Relaxed structures from a DFT study of Fe on Si's site at the Si core of the 90° Shockley partial in SiC (F-43m)

They can include metastable forms and reference structures, such as a clean host or a free molecule. Learned potentials proposed many of the starting structures, and made any amorphous part.

The defect in the dipole's cell (C288FeSi287, charge -1, net moment 3 μB), relaxed in r2SCAN:
576
Lattice="15.0888 -15.1411 0.0158 16.9147 15.1411 -0.0209 0 0 12.3218" pbc="T T T"
Si 17.464 -12.285 0.012
C 12.055 -10.416 0.012
Si 13.838 -9.778 0.011
C 8.443 -7.882 0.019
C 13.824 -7.884 0.008
Si 15.609 -7.254 0.007
Si 10.242 -7.239 0.007
C 15.645 -5.363 0.006
C 20.927 -5.379 0.006
Si 22.701 -4.787 0.022
Si 6.612 -4.682 0.017
Si 12.088 -4.712 0.004
Si 17.432 -4.733 0.003
C 22.754 -2.899 0.023
C 27.847 -2.917 0.007
C 6.549 -2.792 0.015
C 12.19 -2.822 0.003
C 17.537 -2.844 0
Si 2.887 -2.192 0.012
Si 14.024 -2.197 0.004
C 2.628 -0.306 0.029
C 14.277 -0.313 0.004
Si 0.821 0.322 0.003
Si 6.114 0.389 0.011
C 16.269 2.211 -0.003
C 27.269 2.157 0.006
Si 18.072 2.843 -0.006
Si 29.046 2.829 -0.006
Si 12.787 2.877 -0.003
C 12.852 4.75 0.003
C 18.15 4.734 0
C 23.548 4.683 0.029
Si 25.351 5.333 0.006
Si 9.342 5.378 -0.008
Si 14.616 5.368 0.001
Si 19.947 5.357 0.005
C 9.34 7.24 -0.003
C 14.632 7.25 0.005
C 19.967 7.256 0.003
Si 11.103 7.848 0.02
Si 16.397 7.886 0
Si 21.758 7.894 0.008
C 11.083 9.714 0.047
C 16.365 9.774 -0.004
C 21.738 9.795 -0.002
Si 12.828 10.353 0.006
Si 18.131 10.411 -0.006
C 18.037 12.3 -0.014
Si 14.473 12.907 -0.017
Si 10.822 0.456 0.089
Si 23.543 2.758 0.066
Si 24.524 -2.324 0.17
C 25.057 -0.5 0.606
Fe 8.762 0.368 1.225
C 26.592 -0.494 1.316
C 13.055 -12.936 1.547
C 14.739 -10.406 1.549
C 20.032 -10.364 1.532
Si 16.509 -9.771 1.548
C 11.131 -7.889 1.549
C 16.492 -7.884 1.546
C 21.776 -7.879 1.538
Si 12.93 -7.253 1.549
Si 18.263 -7.25 1.544
Si 23.547 -7.296 1.549
C 12.966 -5.353 1.549
C 18.292 -5.367 1.543
Si 20.067 -4.752 1.545
Si 9.367 -4.664 1.52
Si 14.77 -4.729 1.546
C 20.149 -2.867 1.539
C 9.412 -2.751 1.468
C 14.877 -2.837 1.546
Si 11.308 -2.152 1.528
Si 16.692 -2.204 1.538
C 22.171 -0.381 1.489
C 16.93 -0.318 1.523
Si 13.455 0.335 1.547
Si 18.755 0.312 1.497
Si 30.179 0.311 1.511
C 3.266 2.231 1.533
C 13.628 2.221 1.537
C 18.956 2.2 1.527
C 8.422 2.366 1.497
Si 15.409 2.848 1.537
Si 20.79 2.805 1.533
Si 4.992 2.905 1.518
Si 10.152 2.902 1.534
C 15.489 4.736 1.541
C 20.844 4.71 1.543
C 26.244 4.666 1.54
C 10.222 4.781 1.536
Si 6.702 5.4 1.508
Si 11.978 5.372 1.544
Si 17.268 5.368 1.54
C 17.289 7.26 1.541
Si 13.745 7.87 1.547
Si 19.071 7.893 1.541
C 13.715 9.749 1.548
C 19.044 9.789 1.537
Si 15.464 10.395 1.537
Si 20.828 10.437 1.537
C 15.374 12.281 1.524
Si 17.115 12.931 1.523
C 16.893 14.822 1.517
Si 14.818 -12.296 1.55
Si 11.132 -9.804 1.553
Si 7.545 -7.229 1.562
C 23.543 -5.445 1.558
C 7.551 -5.302 1.553
Si 25.292 -4.839 1.625
C 3.836 -2.808 1.557
Si 21.924 -2.272 1.553
Si 26.967 -2.33 1.555
Si 5.633 -2.138 1.57
C 5.366 -0.25 1.599
C 11.683 -0.288 1.569
Si 3.504 0.346 1.557
Si 26.27 2.728 1.552
Si 22.652 5.33 1.568
C 11.989 7.241 1.556
C 22.667 7.252 1.551
C 25.265 -2.995 1.715
C 24.383 2.108 1.657
Si 23.919 0.233 1.869
C 29.281 -0.336 3.01
Si 21.338 0.269 3.017
Si 27.404 0.264 2.963
Si 7.582 2.955 3.012
C 15.718 -12.926 3.088
Si 17.47 -12.287 3.091
C 12.051 -10.424 3.09
C 17.396 -10.401 3.087
Si 13.835 -9.783 3.088
Si 19.153 -9.76 3.081
C 8.442 -7.887 3.099
C 13.824 -7.888 3.087
C 19.132 -7.886 3.083
Si 15.608 -7.256 3.085
Si 20.896 -7.273 3.08
Si 10.238 -7.233 3.088
C 15.646 -5.366 3.084
C 20.903 -5.414 3.084
C 10.259 -5.313 3.08
Si 22.67 -4.846 3.091
Si 12.078 -4.702 3.088
Si 17.431 -4.734 3.082
Si 6.656 -4.635 3.099
C 22.677 -3.019 3.089
C 27.85 -2.903 3.102
C 12.159 -2.805 3.093
C 17.534 -2.846 3.078
C 6.649 -2.677 3.102
Si 2.876 -2.195 3.088
Si 14.013 -2.191 3.086
Si 19.324 -2.222 3.076
Si 8.617 -2.109 3.051
C 2.634 -0.305 3.081
C 9.147 -0.343 3.066
C 14.274 -0.308 3.096
C 19.544 -0.334 3.054
Si 0.832 0.323 3.068
Si 16.087 0.323 3.076
Si 10.836 0.355 3.104
C 11.013 2.242 3.072
C 16.276 2.211 3.073
C 21.655 2.157 3.096
C 27.244 2.163 3.065
C 5.821 2.355 3.075
Si 18.078 2.841 3.071
Si 29.035 2.818 3.061
Si 12.775 2.855 3.079
C 12.845 4.737 3.084
C 18.155 4.735 3.077
C 23.544 4.681 3.129
C 7.571 4.817 3.056
Si 25.352 5.328 3.088
Si 9.34 5.392 3.068
Si 14.613 5.362 3.082
Si 19.953 5.359 3.082
C 14.629 7.245 3.085
C 9.339 7.252 3.081
C 19.976 7.264 3.08
Si 11.106 7.844 3.1
Si 16.395 7.883 3.081
Si 21.771 7.907 3.087
C 11.092 9.7 3.129
C 16.362 9.771 3.077
C 21.763 9.827 3.078
Si 12.828 10.357 3.094
Si 18.127 10.408 3.074
C 18.031 12.297 3.065
Si 14.468 12.916 3.056
Si 6.044 0.508 3.206
Si 23.531 2.758 3.185
Si 24.357 -2.348 3.267
C 23.844 -0.513 3.731
Si 8.128 0.504 4.288
C 22.303 -0.501 4.403
C 26.735 -0.381 4.548
C 13.039 -12.94 4.622
Si 14.811 -12.301 4.627
C 14.735 -10.41 4.629
C 20.027 -10.36 4.633
Si 11.151 -9.783 4.631
Si 16.505 -9.774 4.626
C 11.142 -7.879 4.627
C 16.488 -7.887 4.626
C 21.775 -7.872 4.625
Si 18.259 -7.253 4.622
Si 23.546 -7.284 4.636
Si 7.544 -7.233 4.64
Si 12.936 -7.249 4.626
C 12.973 -5.354 4.622
C 18.287 -5.373 4.623
C 23.545 -5.427 4.644
C 7.549 -5.309 4.638
Si 20.06 -4.765 4.622
Si 9.368 -4.675 4.637
Si 14.774 -4.728 4.623
C 20.135 -2.89 4.62
C 3.809 -2.831 4.626
C 9.405 -2.768 4.646
C 14.883 -2.839 4.62
Si 21.906 -2.328 4.61
Si 26.961 -2.273 4.632
Si 16.694 -2.203 4.618
Si 5.582 -2.145 4.628
C 16.931 -0.317 4.613
Si 3.429 0.336 4.641
Si 13.435 0.338 4.647
Si 18.735 0.316 4.599
Si 30.157 0.309 4.569
C 3.252 2.23 4.623
C 13.637 2.222 4.619
C 18.944 2.206 4.615
C 8.433 2.326 4.561
Si 15.417 2.846 4.616
Si 20.771 2.82 4.62
Si 26.34 2.807 4.638
Si 4.98 2.91 4.62
Si 10.189 2.904 4.599
C 15.492 4.736 4.62
C 20.837 4.72 4.627
C 26.279 4.709 4.623
C 10.213 4.772 4.61
Si 22.645 5.341 4.65
Si 6.696 5.407 4.596
Si 11.979 5.37 4.625
Si 17.271 5.365 4.619
C 11.987 7.237 4.638
C 17.289 7.256 4.62
C 22.663 7.257 4.632
Si 13.746 7.867 4.627
Si 19.069 7.887 4.621
C 13.718 9.742 4.627
C 19.038 9.78 4.615
Si 15.464 10.396 4.616
Si 20.818 10.423 4.615
C 15.372 12.287 4.602
Si 17.114 12.932 4.601
C 16.893 14.824 4.581
Si 25.301 -4.827 4.683
C 25.279 -2.974 4.74
Si 11.291 -2.147 4.651
C 5.174 -0.281 4.673
C 11.608 -0.266 4.693
C 24.557 2.141 4.742
Si 24.989 0.259 4.954
C 7.805 -0.289 5.991
Si 21.51 0.261 6.047
Si 8.321 -2.142 6.104
C 19.63 -0.336 6.1
C 29.364 -0.339 6.126
Si 27.57 0.263 6.082
C 21.687 2.159 6.137
C 5.869 2.259 6.147
Si 7.586 2.937 6.104
C 7.574 4.796 6.131
Si 9.34 5.388 6.147
C 18.032 12.299 6.147
Si 14.474 12.907 6.144
C 15.707 -12.927 6.17
Si 17.458 -12.285 6.171
C 12.055 -10.418 6.173
C 17.392 -10.396 6.168
Si 13.838 -9.779 6.171
Si 19.146 -9.74 6.162
C 8.444 -7.885 6.18
C 13.824 -7.885 6.168
C 19.135 -7.865 6.163
Si 15.609 -7.254 6.167
Si 10.245 -7.246 6.17
Si 20.905 -7.249 6.162
C 15.645 -5.363 6.165
C 20.926 -5.375 6.167
C 10.278 -5.342 6.16
Si 22.7 -4.786 6.183
Si 6.603 -4.695 6.175
Si 12.092 -4.716 6.164
Si 17.432 -4.732 6.163
C 22.753 -2.899 6.184
C 27.848 -2.916 6.168
C 6.523 -2.807 6.172
C 12.199 -2.826 6.16
C 17.538 -2.842 6.159
Si 2.878 -2.194 6.172
Si 14.033 -2.196 6.162
Si 19.335 -2.219 6.151
C 2.616 -0.308 6.188
C 14.304 -0.314 6.162
Si 0.815 0.321 6.162
Si 16.092 0.323 6.151
Si 6.045 0.361 6.181
C 16.277 2.212 6.157
C 27.269 2.157 6.167
C 11.073 2.351 6.154
Si 18.076 2.844 6.155
Si 23.542 2.757 6.226
Si 29.046 2.828 6.155
Si 12.822 2.899 6.158
C 18.152 4.734 6.161
C 23.548 4.682 6.19
C 12.866 4.767 6.165
Si 25.352 5.331 6.167
Si 14.627 5.378 6.162
Si 19.948 5.356 6.166
C 9.338 7.245 6.158
C 14.636 7.256 6.166
C 19.966 7.253 6.164
Si 11.103 7.851 6.18
Si 16.4 7.888 6.161
Si 21.756 7.889 6.169
C 11.082 9.716 6.208
C 16.364 9.775 6.157
C 21.731 9.788 6.159
Si 12.828 10.355 6.166
Si 18.129 10.41 6.155
Si 24.524 -2.324 6.331
Si 10.92 0.501 6.282
C 25.057 -0.499 6.767
Si 8.819 0.507 7.313
C 26.592 -0.493 7.477
C 9.415 -2.74 7.617
C 22.17 -0.38 7.649
C 8.447 2.321 7.626
C 13.053 -12.936 7.709
Si 14.816 -12.296 7.712
C 14.738 -10.406 7.711
C 20.026 -10.36 7.689
Si 11.133 -9.806 7.715
Si 16.507 -9.771 7.709
C 11.133 -7.893 7.712
C 16.491 -7.883 7.707
C 21.773 -7.875 7.698
Si 12.932 -7.255 7.71
Si 23.545 -7.293 7.711
Si 7.546 -7.229 7.722
Si 18.261 -7.248 7.705
C 12.97 -5.356 7.709
C 18.292 -5.366 7.704
C 23.542 -5.443 7.72
C 7.553 -5.299 7.711
Si 20.066 -4.75 7.706
Si 9.372 -4.663 7.673
Si 14.773 -4.729 7.707
C 20.148 -2.865 7.7
C 3.825 -2.814 7.718
C 14.882 -2.837 7.707
Si 21.924 -2.271 7.714
Si 26.967 -2.33 7.716
Si 11.34 -2.152 7.684
Si 16.696 -2.203 7.699
Si 5.612 -2.141 7.732
C 11.761 -0.299 7.738
C 16.938 -0.316 7.686
Si 3.478 0.343 7.722
Si 13.501 0.328 7.713
Si 18.759 0.312 7.659
Si 30.178 0.311 7.673
C 3.255 2.23 7.692
C 13.647 2.22 7.7
C 18.958 2.201 7.689
Si 26.27 2.727 7.714
Si 15.422 2.85 7.7
Si 20.792 2.806 7.695
Si 4.977 2.91 7.675
Si 10.197 2.946 7.683
C 15.494 4.738 7.702
C 20.845 4.711 7.704
C 26.244 4.665 7.702
C 10.217 4.798 7.698
Si 22.653 5.33 7.729
Si 6.693 5.407 7.668
Si 11.986 5.38 7.704
Si 17.272 5.369 7.701
C 11.988 7.244 7.717
C 17.29 7.26 7.702
C 22.667 7.253 7.712
Si 13.747 7.872 7.708
Si 19.071 7.892 7.702
C 13.715 9.75 7.71
C 19.042 9.787 7.698
Si 15.464 10.396 7.698
Si 20.823 10.433 7.698
C 15.374 12.281 7.686
Si 17.114 12.931 7.686
C 16.892 14.822 7.68
Si 25.292 -4.839 7.786
C 5.315 -0.256 7.767
C 24.383 2.108 7.818
C 25.264 -2.994 7.876
Si 23.919 0.233 8.03
C 9.112 -0.278 9.02
Si 27.404 0.264 9.125
C 17.394 -10.401 9.248
Si 19.15 -9.758 9.243
C 13.825 -7.888 9.249
C 19.13 -7.884 9.243
Si 15.609 -7.256 9.247
Si 20.895 -7.271 9.241
Si 10.239 -7.232 9.247
C 15.646 -5.365 9.246
C 20.903 -5.412 9.245
C 10.262 -5.308 9.235
Si 12.084 -4.705 9.247
Si 17.431 -4.733 9.244
C 22.676 -3.018 9.25
C 17.535 -2.845 9.241
Si 14.025 -2.192 9.248
Si 19.324 -2.221 9.238
Si 8.613 -2.099 9.189
C 19.545 -0.333 9.218
C 29.281 -0.336 9.173
Si 0.83 0.323 9.235
Si 10.871 0.345 9.237
Si 16.101 0.323 9.245
Si 21.339 0.27 9.18
C 11.013 2.238 9.216
C 16.281 2.212 9.239
C 27.244 2.163 9.227
C 5.811 2.365 9.222
Si 18.081 2.842 9.234
Si 29.035 2.818 9.223
Si 12.783 2.853 9.234
Si 7.57 2.956 9.172
C 12.844 4.735 9.242
C 18.157 4.736 9.239
C 7.574 4.811 9.199
Si 25.352 5.329 9.249
Si 9.338 5.399 9.234
Si 14.614 5.362 9.242
Si 19.954 5.36 9.244
C 14.628 7.245 9.246
C 9.337 7.255 9.243
C 19.977 7.266 9.242
Si 16.395 7.883 9.242
Si 21.773 7.909 9.248
C 16.362 9.771 9.238
C 21.766 9.831 9.238
Si 18.128 10.409 9.236
C 18.031 12.297 9.227
Si 14.468 12.916 9.218
C 15.716 -12.926 9.251
Si 17.467 -12.286 9.254
C 12.052 -10.424 9.252
Si 13.836 -9.783 9.25
C 8.443 -7.884 9.26
Si 22.669 -4.845 9.253
Si 6.658 -4.631 9.257
C 27.85 -2.903 9.264
C 12.172 -2.809 9.251
C 6.654 -2.666 9.253
Si 2.876 -2.195 9.254
C 2.63 -0.304 9.253
C 14.297 -0.309 9.268
Si 6.016 0.514 9.348
C 21.656 2.158 9.258
Si 23.532 2.759 9.347
C 23.545 4.682 9.291
Si 11.106 7.845 9.263
C 11.092 9.7 9.29
Si 12.828 10.357 9.256
Si 24.357 -2.348 9.428
C 23.845 -0.513 9.893
Si 8.115 0.521 10.341
C 22.304 -0.501 10.565
C 26.735 -0.381 10.709
Si 30.157 0.309 10.733
C 8.422 2.331 10.694
C 16.892 14.824 10.747
C 13.04 -12.939 10.785
Si 14.812 -12.301 10.79
C 14.735 -10.41 10.791
C 20.028 -10.357 10.791
Si 11.151 -9.781 10.792
Si 16.506 -9.774 10.789
C 11.141 -7.875 10.787
C 16.489 -7.887 10.788
C 21.776 -7.875 10.781
Si 18.259 -7.254 10.784
Si 23.547 -7.285 10.8
Si 7.546 -7.227 10.801
Si 12.936 -7.248 10.788
C 12.972 -5.352 10.785
C 18.287 -5.374 10.785
C 23.545 -5.428 10.806
C 7.554 -5.298 10.797
Si 20.06 -4.765 10.784
Si 25.301 -4.827 10.845
Si 9.372 -4.661 10.787
Si 14.774 -4.729 10.786
C 20.135 -2.891 10.782
C 3.823 -2.824 10.787
C 14.884 -2.84 10.786
C 9.424 -2.742 10.777
Si 21.906 -2.328 10.772
Si 26.961 -2.273 10.793
Si 11.3 -2.159 10.805
Si 16.695 -2.204 10.782
Si 5.603 -2.131 10.798
C 5.196 -0.269 10.842
C 11.578 -0.277 10.836
C 16.933 -0.318 10.783
Si 3.442 0.34 10.809
Si 13.427 0.337 10.802
Si 18.737 0.316 10.764
C 3.256 2.232 10.783
C 13.625 2.219 10.781
C 18.945 2.206 10.778
Si 15.411 2.845 10.778
Si 20.772 2.821 10.782
Si 26.34 2.807 10.799
Si 4.983 2.915 10.781
Si 10.175 2.896 10.752
C 15.488 4.734 10.781
C 20.838 4.721 10.789
C 26.279 4.711 10.784
C 10.21 4.766 10.767
Si 22.646 5.344 10.811
Si 6.7 5.402 10.756
Si 11.975 5.365 10.785
Si 17.27 5.365 10.78
C 11.986 7.234 10.799
C 17.289 7.256 10.781
C 22.665 7.261 10.793
Si 13.745 7.864 10.788
Si 19.07 7.889 10.782
C 13.717 9.741 10.789
C 19.042 9.783 10.776
Si 15.464 10.396 10.777
Si 20.823 10.429 10.777
C 15.373 12.286 10.764
Si 17.115 12.932 10.764
C 25.279 -2.974 10.901
C 24.557 2.142 10.903
Si 24.989 0.259 11.115
C 7.887 -0.303 11.974
Si 21.511 0.26 12.209
Si 27.569 0.263 12.243
C 15.712 -12.926 12.332
C 17.396 -10.396 12.33
Si 19.151 -9.742 12.325
C 19.137 -7.867 12.325
Si 20.908 -7.254 12.323
C 10.272 -5.331 12.318
Si 19.335 -2.22 12.314
Si 8.363 -2.104 12.253
C 19.631 -0.337 12.263
C 29.363 -0.34 12.288
Si 16.079 0.322 12.314
C 21.688 2.159 12.299
C 5.873 2.269 12.302
C 11.025 2.306 12.306
Si 7.601 2.922 12.288
C 7.576 4.795 12.283
